Simulation summary

transition-state theory on optB88-vdW//r2SCAN+rVV10 (no better than guessing on published processes) predicts that the initial uptake of MoO2Cl2 with no inhibitor on θ-TaN(0001), with a full layer of NH in the places of the next N versus amorphous HfO2 with 6.7 OH per nm² (precursor partial pressure 10 Pa) (remark: r2SCAN+rVV10 missed its lab check on sticking probabilities; first steps on ideal surfaces, not a film's selectivity; one patch of a glass that a learned potential made; this approach missed its lab check on selectivity) has a log10 relative uptake rate of TaN with a NH adlayer with respect to HfO2 at 250 °C of -6.7, a log10 relative uptake rate of TaN with a NH adlayer with respect to HfO2 at 400 °C of -6.2 and a log10 relative uptake rate of TaN with a NH adlayer with respect to HfO2 at 550 °C of -5.7.